DFT results

C4Nb6TaW (space group P3m1), +0.5% (0001) biaxial strain by DFT-HSE06 => volume 13.8 Å^3/atom
Rb2CaMgSb2 (space group P-4m2), -1% uniaxial strain along [001] by DFT-r2SCAN => volume 37.4 Å^3/atom
HfNb4 (space group C2/m) by vdW-DF2 => volume 20.0 Å^3/atom
MnNiSi4 (space group P4/mmm) by DFT-PBEsol => volume 12.7 Å^3/atom